compound, space group, case, method, remark, calculated largest energy gap near the Fermi level [eV], calculated energy gap between occupied and unoccupied states [eV], expt.
hafnium(IV) silicate (HfSiO4), Cmmm, "Zr-on-Hf substitution (Zr_Hf), 1 of 4 replaced", optB88-vdW, -, 1.658, 1.658, undoped HfSiO4 (amorphous): band gap = 6.0 eV
Sc2InGaO6, R3, "neutral Sc vacancy (V_Sc) (site 2 of 2), 40-site supercell", PBEsol, -, 2.826, 0.000, -
Hf2GeSiO8, I-4, -, PBE, -, 4.409, 4.409, -
Al3As2Sb, Cm, -, HSE06@PBE, -, 1.912, 1.912, -
sphalerite-type cadmium(II) selenide, -, "neutral Se vacancy (V_Se), 32-site supercell", rSCAN, -, 1.755, 1.755, "undoped CdSe (sphalerite, F-43m): band gap = 1.7 eV (300 K, direct)"
In5PAs4, Cm, "Zn substituting for In (site 1 of 5), 6.67% Zn", r2SCAN, -, 0.369, 0.000, -
In2GaAl3N6, Cm, "neutral N vacancy (next to 3 Al and 1 Ga), 36-atom cell", revPBE+D3, "doubtful: the moment doesn't fit the electron count, so bands are partly filled on this k-mesh", 1.787, 0.000, -
AlBNP, P3m1, -, PBE0, -, 1.863, 1.863, -
InGaAl2O6, Cm, "neutral O vacancy (V_O) (site 2 of 6), 30-site supercell", r2SCAN, -, 1.631, 1.631, -
K3TaO8, I-42m, "Nb substituting for Ta, 1 in 4", HSE06, -, 4.846, 4.846, -
baddeleyite-type TiO2, P21/c, "Zr substituting for Ti, 1 in 8", PBE0, -, 4.631, 4.631, undoped TiO2 (phase not stated): band gap = 3.05 eV (at T above 800 K)
wurtzite cadmium monosulfide, -, "neutral S vacancy (V_S), 36-site supercell", r2SCAN0, -, 3.497, 3.497, "undoped CdS (wurtzite, P63mc): band gap = 2.45 eV (direct)"